Simulation summary

monoclinic Mg<sub>2</sub>SnZnO<sub>4</sub> in Pm, No. 6, substitutional lithium impurity at the magnesium site (site 2 of 2), with 6.25% lithium
functional: HSE
computed widest gap near the Fermi level: 1.821 eV
computed gap between filled and empty levels: 0.000 eV

tetragonal MgLaRhGe<sub>2</sub>(1 0 0) surface in I-4m2, No. 119, thickness t = 6.2 Å
functional: HSE
computed band gap: 0.00 eV

BaWO4 in P21/m, (001) surface, 7.3 Å film
functional: SOGGA
remark: doubtful: the result may owe much to the strain of another method's geometry
ionization potential: 5.82 eV

Ti2Pt2CoCu3 in Pm
functional: HSE12s
density of states within about 0.4 eV of the Fermi level: 0.283 states/eV per atom

trigonal CoAs<sub>2</sub>O<sub>6</sub>(11-20) surface in P-31m, No. 162, thickness t = 9.6 Å
functional: HISS
remark: not the ground state
largest spin moment on one atom: 2.750 μB

rhombohedral HfNb<sub>3</sub>WC<sub>5</sub> in R3m, No. 160, substitutional zirconium impurity at the tungsten site, substitution level 1/4
functional: OFR2
remark: doubtful: it includes the strain energy of another functional's geometry
substitution energy: -2.82 eV

cubic TiFe<sub>7</sub> in Im-3m, No. 229, neutral vacant iron site (next to 8 Fe), 32-atom host supercell
functional: PBEsol+DMFT
largest lasting moment of a d shell in the paramagnet: 2.021 μB
largest instantaneous moment of a d shell: 2.463 μB

Cr<sub>3</sub>Pd<sub>2</sub>, (110) film, ~8 Å thick, outermost Cr replaced by V
functional: vdW-DF-C09
density of states within about 0.2 eV of the Fermi level: 0.951 states/eV per atom

Ca2MgIn6 in P-3m1
functional: GGA-PBEsol
lowest optical phonon at the zone centre (negative if imaginary): 38.66 cm⁻¹

Sc4CoNi3 in P4/mmm
functional: BEEF-vdW
magnetic moment: 0.05 μB/atom

tetragonal BeInAlSe<sub>4</sub> in I-4, No. 82, neutral aluminum on the indium site, 56-atom host supercell
functional: RS-DDH
computed widest gap near the Fermi level: 2.757 eV
computed gap between filled and empty levels: 2.757 eV

stannite Cu2ZnSiTe4 in I-42m, As substituting for Te, 1 in 16
functional: GGA-PBEsol
remark: doubtful
substitution energy: 0.42 eV